DFT results

At the ωB97X-D3(BJ) level, the gas-phase ligand exchange Hf(N(CH3)2)4 + SiH2I2 → Hf(N(CH3)2)3I + SiH2IN(CH3)2 shows a reaction entropy ΔSr (298 K, 1 bar) of -10.2 J/(mol K) and a ΔZPE_rxn of 8.2 kJ mol⁻¹. At the TASK on r2SCAN+rVV10 geometries level, Mn-substituted 2H-WSe2 (P63/mmc, 4.17% of W replaced, N_Mn = 6.7×10²⁰ cm⁻³) (bulk layered crystal, periodic array of neutral dopants, at the undoped r2SCAN+rVV10 lattice, site symmetry mm2, no spin-orbit coupling) (remark: not checked against measurements; another form is close in energy, and other methods may prefer it; the valence band edge is ill-defined) shows a mean position of the minority-spin Mn d resonance in the conduction band with respect to the valence band top of 2.47 eV, a minority-spin Mn d conduction-band level bottom above the VBM of 2.31 eV, an upper edge of the minority-spin Mn d resonance in the conduction band relative to the VBM of 2.65 eV, a filling of the minority-spin CB level with Mn d character of 0.0 % and a Mn character of the minority-spin Mn d resonance in the conduction band of 37 %. At the PBE0-D3(BJ)/SMD//B3LYP-D4 with no outer waters level, the aqueous ligand exchange [Ce(H2O)8]³⁺ + C7H3NO4²⁻ → [Ce(C7H3NO4)(H2O)6]⁺ + 2 H2O (ligand, in any protonation state: dipicolinate) (remark: the same calculation in ωB97M-V/SMD missed its lab check; the method's mean absolute error on like measurements is 10.0 log units) shows a log K for binding at 25 °C of 19.5. According to RPBE//rev-vdW-DF2, chd adsorbed on Rh(111) precovered with 11.9 H per nm² (1.01 nm² cell, chd: 1,3-cyclohexadiene) (remark: the same calculation in rev-vdW-DF2 missed its lab check on clean surfaces) has an adsorption energy E_ads (negative = bound) of -0.18 eV and a ΔE_ads relative to the clean surface (positive = weaker adsorption) of 0.52 eV. At the HSE06 level, a Li–Ga defect pair (Li(Al)–Ga(Al)) in wurtzite AlN (charge +1, spin 3/2, about Cs symmetry, nucleus: N with 3 Al at 1.89 to 1.92 Å and 1 Li at 2.09 Å, with the most spin, mean of 2 alike) shows a ¹⁴N isotropic hyperfine coupling constant of 6.17 MHz, a ¹⁴N anisotropic hyperfine constant b (A∥ = a + 2b) of 11.2 MHz, a ¹⁴N nuclear quadrupole coupling constant of 5.43 MHz, a nuclear quadrupole coupling asymmetry η of 0.01, a Voronoi atomic spin population ρ of 0.720 electrons and a local s-channel spin population (PAW-sphere projection) of 0.016 electrons. According to LAK on r2SCAN geometries, a Zn atom (bonded to 5 O; to 4 O without the defect; 3.80 Å from the defect) at interstitial H (charge -1; as H on metal; nearest metals Zn at 1.6 Å, Zn at 1.7 Å, Zn at 2.4 Å, Zn at 2.5 Å and In at 3.1 Å) in In-Zn-O in the amorphous phase (In:Zn at. ratio 1:5) (remark: such values missed their lab check; a learned potential made the glass; usually not the lowest form at this charge) has a ⁶⁷Zn NMR quadrupolar coupling parameter C_Q of -21.5 MHz. According to r2SCAN, the hafnium nitride HfN (space group #225) (in shear on (111) along [11-2], other stresses relaxed) (remark: past the first instability in r2SCAN) has a ρv² of the slowest elastic wave under 28% shear strain of 16.0 GPa, a ρv² of the slowest elastic wave under 31.5% shear strain of 2.5 GPa and a ρv² of the slowest elastic wave under 35% shear strain of -10.4 GPa. According to r2SCAN, a Zn atom (bonded to 3 O; to 4 O without the defect; 2.40 Å from the defect) at an O vacancy with one H 3.6 Å away (charge -1; as H on metal; the missing O was bonded to 1 Ga and 3 Zn; the metals nearest to the vacant site are Zn at 1.2 Å, Ga at 1.6 Å, Zn at 2.4 Å, Ga at 3.0 Å and Ga at 3.5 Å) in amorphous phase of In-Ga-Zn-O with 1:3:2 cation stoichiometry (remark: not checked against measurements; a learned potential made the glass; metals trap two of the electrons, and in HSE06 such forms are almost never as stable as charge +1; without the cell's charged background, about 0.2 eV higher per unit of positive charge; with the core hole its sign may differ) has an initial-state Zn 1s binding energy relative to the average for zinc in the defect-free film of 0.48 eV and an initial-state Zn 1s core-level binding energy shift relative to the same atom in the defect-free structure of 0.55 eV.